{"compound": "cubic K3CoN6O12", "space_group": "Fm-3", "system": "neutral O-site vacancy, 44-atom cell", "method": "DD-RSH-CAM", "computed maximum gap around the Fermi energy [eV]": 5.422, "computed ε(lowest unoccupied) − ε(highest occupied) [eV]": 5.422}
{"compound": "Cd2SeTe", "space_group": "P3m1", "system": "neutral Cd vacancy (next to 1 Se and 3 Te), 36-atom cell", "method": "HSE06", "remark": "doubtful: the run may have ended in a false, metastable or unconverged electronic or spin state", "computed maximum gap around the Fermi energy [eV]": 1.064, "computed ε(lowest unoccupied) − ε(highest occupied) [eV]": 0.000}